Calculated properties

At the r2SCAN + T-matrix and Boltzmann transport level, the point defect B_i in 4H-silicon carbide (4H, q = +1, n_def = 1×10²⁰ cm⁻³, T = 300 K, RTA without phonon-carrier scattering) (remark: this method missed its lab check on dopants that give free carriers; the defect's scattering is probably a little low) shows a phonon frequency (below which 50% of the heat is carried) of 3.6 THz and a phonon mean free path (below which 50% of the heat is carried) of 1100 nm.